Simulation summary

HgMgSeTe [P3m1]
functional: PBEsol
ρ: 5.801 g/cm3
mean nearest-neighbor separation: 2.650 angstrom
unit cell dimension a: 4.446 angstrom
length of lattice vector c: 7.214 angstrom
average distance from the Mg site to its 4 nearest neighbors: 2.708 angstrom

3R-TaS2 [R3m]
functional: PBE+D3(BJ)
ρ: 7.246 g/cm3
mean nearest-neighbor separation: 2.466 angstrom
unit cell dimension a: 3.300 angstrom
length of lattice vector c: 17.87 angstrom
average distance from the Ta site to its 6 nearest neighbors: 2.467 angstrom
observed: a = 3.32, c = 17.9 Å (3R); TaS2 (hexagonal, P63/mmc): density = 6.86 g/cm³